compound, case, method, remark, stretched Rh-C bond length in the TS geometry (bond breaking) [Å], "abs(ν_imag) at the TS, rigid slab [1/cm]", net atomic Bader charges summed over the adsorbate in the transition state [e], ΔZPE‡ (forward) [eV]
dissociation of adsorbed Rh(C2H4)2 into adsorbed Rh(C2H4) and C2H4 on the Al/Rh-terminated RhAl(110) surface bearing 4.0 Al(CH3) per nm², slab area 1.01 × 10⁻¹⁴ cm² per cell, rev-vdW-DF2, -, 3.18, 47, -1.29, -0.06
the reaction Rh(CH2CHCHCH2)(Cp)* → Rh(Cp)* + CH2CHCHCH2* on Rh(211) precovered with 1.7 (Cp) per nm², 1.78 nm² cell, rev-vdW-DF2, "the layer rearranges into a higher form than its reference, and a lower one may exist; the search may have missed a lower arrangement of the layer", 2.40, 316, -0.38, -0.04